Lu2TeH4 in R-3m by DFT-PBEsol -> Debye temperature from elastic constants 375.8 K
AlPdSr2 in R3m by PET-OMat-S (machine-learned potential) -> bulk modulus B 37 GPa
Ti2CuAg3 in P-6m2, -1.5% biaxial strain in the (11-20) plane by DFT (r2SCAN) -> average volume per atom 15.7 Å3/atom
W4TiSc in F-43m by BEEF-vdW -> wavenumber of the lowest-lying optical phonon at the Brillouin zone centre (negative if imaginary) 118.6 1/cm